Compound, Symmetry, System, Method, Remark, Result
calcium palladium germanide (Ca2Pd6Ge3), P-62m, "(10-10) slab, 18.9 Å film", DFT (r2SCAN), -, density of electronic states g(E) within roughly 0.2 eV on either side of the Fermi level 0.437 states/eV per atom
Ag-In-Sn compound Ag2In3Sn2, C2/m, -, hybrid DFT (HSE06), doubtful, density of electronic states g(E) within roughly 0.2 eV on either side of the Fermi level 0.409 states/eV per atom
TaVMoC2, R3m, "(11-20) surface, 6.0 Å film", optB88-vdW, -, density of electronic states g(E) within roughly 0.2 eV on either side of the Fermi level 0.754 states/eV per atom
Rh-Sn compound Rh2Sn3, P6_3/mmc, "(11-20) slab, 8.3 Å film", HSE12s, -, density of electronic states g(E) within roughly 0.2 eV on either side of the Fermi level 0.445 states/eV per atom
Ca-Pd-Cu-Ga compound CaPdCuGa2, I-4m2, "(100) slab, 8.5 Å film", HISS, doubtful, density of electronic states g(E) within roughly 0.2 eV on either side of the Fermi level 0.352 states/eV per atom
scandium gallium oxide (Sc4Ga2O), I4/mmm, "(100) slab, 8.4 Å film", DFT (LDA), -, density of electronic states g(E) within roughly 0.2 eV on either side of the Fermi level 0.824 states/eV per atom
AuAg4, I4/m, -, DFT-PBEsol, -, density of electronic states g(E) within roughly 0.2 eV on either side of the Fermi level 0.261 states/eV per atom; Hill-averaged shear modulus GH 34.29 GPa; modulus of elasticity (Hill average) 94.49 GPa; C11 166.9 GPa; C12 105.8 GPa; C13 115.6 GPa
scandium hafnium phosphide (ScHfP2), I4_1/amd, "(110) slab, 9.2 Å film", r2SCAN+SOC, -, density of electronic states g(E) within roughly 0.2 eV on either side of the Fermi level 0.329 states/eV per atom
Hf-Pd-In compound HfPdIn, P-62m, "(10-10) slab, 19.7 Å film", HISS, -, density of electronic states g(E) within roughly 0.2 eV on either side of the Fermi level 0.343 states/eV per atom
Rh-Au-Sn compound RhAuSn2, P-3m1, "(11-20) slab, 10.4 Å film", vdW-DF3-opt2, -, density of electronic states g(E) within roughly 0.2 eV on either side of the Fermi level 0.495 states/eV per atom
(11-20) Rh2Zn4GeSi surface, P-6m2, 8.1 Å film, optB88-vdW, "doubtful: the cells may differ in a second way, such as a distortion that only some of them made, so their differences needn't come from the stated change", density of electronic states g(E) within roughly 0.2 eV on either side of the Fermi level 0.278 states/eV per atom
barium nickel silicide (BaNiSi), P4/nmm, "(100) slab, 10.0 Å film", r2SCAN+rVV10, -, density of electronic states g(E) within roughly 0.2 eV on either side of the Fermi level 0.766 states/eV per atom
Ag-Cu compound Ag3Cu, R-3m, "(11-20) slab, 12.7 Å film", hybrid DFT (HSE06), -, density of electronic states g(E) within roughly 0.2 eV on either side of the Fermi level 0.262 states/eV per atom
Ti3VCN3, R3m, "(11-20) surface, 7.4 Å film", hybrid DFT (HSE06), -, density of electronic states g(E) within roughly 0.2 eV on either side of the Fermi level 0.304 states/eV per atom
Ti-Nb-W-Al compound TiNbWAl, P4mm, "(110) slab, 6.9 Å film", r2SCAN+D3(BJ)-ATM, -, density of electronic states g(E) within roughly 0.2 eV on either side of the Fermi level 0.858 states/eV per atom
Pd-In compound Pd7In3, C2/m, "(110) slab, 7.8 Å film", DFT (r2SCAN), -, density of electronic states g(E) within roughly 0.2 eV on either side of the Fermi level 0.396 states/eV per atom
titanium gold carbide (Ti2Au2C), R-3m, -, r2SCAN+SOC, -, density of electronic states g(E) within roughly 0.2 eV on either side of the Fermi level 0.419 states/eV per atom
lanthanum ruthenium antimonide (LaRu2Sb2), -, "(101)-oriented slab, about 8 Å thick (on the ordered crystal's own axes), with P for the outermost Sb", DFT (r2SCAN), -, density of electronic states g(E) within roughly 0.2 eV on either side of the Fermi level 0.871 states/eV per atom
Ru3Ir, P-6m2, "(11-20) surface, 4.0 Å film", vdW-DF-cx, doubtful, density of electronic states g(E) within roughly 0.2 eV on either side of the Fermi level 1.617 states/eV per atom
cobalt nickel boride (Co2NiB), I-4, "(100) slab, 8.4 Å film", DFT-PBEsol, -, density of electronic states g(E) within roughly 0.2 eV on either side of the Fermi level 1.108 states/eV per atom; spin polarisation in the vicinity of the Fermi level -55.23 %; maximum local spin moment 1.586 Bohr magnetons
Ti3Ta, Imm2, "(100) surface, 4.2 Å film", SOGGA, -, density of electronic states g(E) within roughly 0.2 eV on either side of the Fermi level 1.537 states/eV per atom
Mg-Ag-Cu compound Mg3AgCu2, P4/mmm, -, rev-vdW-DF2, -, density of electronic states g(E) within roughly 0.2 eV on either side of the Fermi level 0.322 states/eV per atom
Ti-Bi compound TiBi2, Fddd, "(100) slab, 7.2 Å film", rev-vdW-DF2, -, density of electronic states g(E) within roughly 0.2 eV on either side of the Fermi level 0.821 states/eV per atom
Sc-Ru-Ir compound Sc3Ru2Ir, -, "(10-10)-oriented slab, about 8 Å thick ({211} on the underlying cubic axes), with Rh for the outermost Ir", DFT (r2SCAN), -, density of electronic states g(E) within roughly 0.2 eV on either side of the Fermi level 0.532 states/eV per atom